Calculated properties

We ran DFT-r2SCAN on a substitutional Mg impurity at the B site complexed with a B vacancy defect in h-boron nitride (remark: Mg_B–v_B(-1) has rearranged away from the named sites; Mg_B–v_B can rearrange into a lower defect; v_B can rearrange into a lower defect) and found that its E_b for Mg_B⁰ + Vac_B⁻ -> (Mg_B–Vac_B)⁻ (positive if bound) is 2.56 eV. When the (101) facet of Sc₂MoO₆ [No. 136] (top layer ScO, then O) is calculated with DFT-r2SCAN, the surface energy per unit area is 1.07 J m⁻². We ran r2SCAN with HSE06 band edges on a N vacancy defect in alpha-phosphorus(V) nitride [No. 15] (8f position, fractional coordinates 0.13, 0.36, 0.19, with the compound's decomposition products as reservoirs) (remark: further charges may be stable) and found that its E_form at the VBM (q = +1) is 0.41 eV, its E_form at the VBM (q = 0) is 2.24 eV, its E_form at the VBM (q = -1) is 4.78 eV, its E_form at the VBM (q = -2) is 8.94 eV and its E_form at the VBM (q = -3) is 14.05 eV. We ran DFT-r2SCAN on the (101) facet of Sr₂LaPt [No. 129] (top layer half a plane of Sr, then Pt) and found that its surface energy per unit area is 0.64 J m⁻². When F on O's site in Sb2O3 [Pccn] (site 4c at 0.25 0.25 0.02, in the growth that favours it most) is calculated with r2SCAN with HSE06 band edges, the defect formation enthalpy with the Fermi energy at midgap is -0.11 eV. We ran DFT-r2SCAN on the (001) facet of Ba₂Cd(HPO₄)₂(H₂PO₄)₂ [No. 14] (top layer O (out of BaO), then 2 H, from the bulk band edges) and found that its ionization potential is 8.50 eV. We ran DFT-r2SCAN on the (001) facet of Zr₃Si [No. 86] (top layer Zr (out of ZrSi), then Si (out of ZrSi), Zr, Zr, Zr, Zr, ZrSi, ZrSi and Zr) and found that its mean in-plane tensile surface stress is 1.1 N/m. We ran r2SCAN+rVV10 with HSE06 band edges on a substitutional N impurity at the Se site in ordered W₀.₅Mo₀.₅Se₂ [No. 35] (Wyckoff position 4e at (0, 0.38, 0.83)) and found that its number of singly occupied orbitals in the 0 charge state is 1 and its number of singly occupied orbitals in the -1 charge state is 0.00.